We ran r²SCAN+rVV10 on ZrHfI₄ [Pmn2₁] and found that its net magnetization is 0.00 μ_B/atom.
When Bi₂LaO₄Cl [P4/mmm] is calculated with GGA-PBE, the net magnetization is 0.00 μ_B/atom.
We ran HSE06 hybrid DFT on ZrRb₂As₂ [Ibam] and found that its net magnetization is 0.00 μ_B/atom.
When HgLiNa₂ [F-43m] is calculated with r2SCAN meta-GGA, the net magnetization is 0.00 μ_B/atom.
When Ti₃In₂TeO₁₂ [P2] is calculated with r2SCAN meta-GGA, the net magnetization is 0.00 μ_B/atom.
We ran r2SCAN meta-GGA on SrLiP [Pnma] and found that its net magnetization is 0.00 μ_B/atom.
We ran r²SCAN+rVV10 on KSc2InTe4 [C2/m] and found that its net magnetization is 0.00 μ_B/atom.
When Cd₃Sm [Pm-3m] is calculated with r2SCAN meta-GGA (remark: 4f moments left out), the net magnetization is 0.00 μ_B/atom.